Simulation summary

1. Ag-Zn-In compound Ag3ZnIn (space group P-1): r2SCAN quadrupole coupling size (In) 78.8 MHz, highest NQR line (In) 12.3 MHz
2. CH6LiN5O5 (space group P21/c): r2SCAN+rVV10 hole mass (along b) 9.5 m_e, hole mass (at 4° from the normal to the ab plane) 36 m_e
3. RbCN3O6 (space group P21/c): r2SCAN formation energy -0.4 eV/atom
4. Li2Mn2(SO4)3 (space group C2/c): r2SCAN+U magnetic moment 0.0 μB/atom
5. Ru-Pd-Ga compound Ru2PdGa3 (space group P4/mmm): r2SCAN permittivity at 633 nm (ε1) 5.5, permittivity at 633 nm (ε2) 12
6. La2ZnAl (space group Fm-3m): r2SCAN electrons per atom (filled shells, Al 3p) 2.2, band centre from the Fermi level (filled shells, Al 3p) -1.19 eV
7. Sr4PdBi2Sb2 (strontium palladium bismuth antimonide) (space group C2/m): r2SCAN+rVV10 interband ε2 (3 eV) 11, interband ε2 (5 eV) 6.0
8. Ba3IrN3 (space group P63/m): r2SCAN quadrupole coupling size (N) 1.00 MHz, highest NQR line (N) 0.771 MHz
9. CsZrPS5 (space group P-1): r2SCAN+rVV10 distance to the next valence band 0.04 eV
10. AgNiSe2 (silver nickel selenide) (space group R-3m): r2SCAN formation energy -0.2 eV/atom
11. La3Pd9PtB2 (lanthanum palladium platinum boride) (space group P-3m1): r2SCAN nearest neighbours (Pd–B) 2.07 Å, nearest neighbours (Pd–Pt) 2.71 Å, nearest neighbours (La–Pd) 2.87 Å
12. Ba2AlSnTe5 (barium aluminum tin telluride) (space group Cmc21): r2SCAN+rVV10 states at Fermi level with spin-orbit coupling 0.38 per eV per atom